Q: What does vdW-DF-cx give for Cu4Ni(101) [I4/mmm, tetragonal] (5.0 Å slab)?
A: The electron work function is 4.50 eV.

Task: estimate the PET-OMat-S (machine-learned potential) result for a neutral Tl-on-La antisite in LaHg2Tl [Fm-3m] (32-atom cell, from the pure elements).
Answer: formation energy E_f 1.73 eV

Q: What does BEEF-vdW give for a neutral Ni vacancy (4-fold site) in Sr2PdNi3As4 [P-4m2] (30-atom cell)?
A: The density of electronic states g(E) within roughly 0.4 eV on either side of the Fermi level is 0.561 states/eV per atom.

Q: What does DFT-PBEsol give for NiMgO3 [R-3, rhombohedral]?
A: The elastic stiffness constant C13 is 113.2 GPa, the elastic stiffness constant C33 is 258.5 GPa, the elastic stiffness constant C44 is 92.40 GPa, the ν_VRH is 0.284, the speed of sound (longitudinal, polycrystalline) is 7.997 km/s and the isotropic aggregate VS is 4.395 km/s.